Calculated properties

hydroxylated monoclinic HfO$_{2}$ ($\bar{1}$11) facet with 2.3 terminal OH and 2.3 μ-OH groups per nm², surface Hf atom (bonded to 6 O, and to N of the adsorbate; 1.5 Å below the adsorbate-free surface's top heavy atom) beside intact adsorbed SiMe3(NMe2), coverage 0.76 per nm²
functional: r2SCAN+rVV10
shortest Hf–O bond length: 2.07 Å
longest Hf-O bond distance: 2.22 Å
Hf–N bond length to the adsorbate: 2.52 Å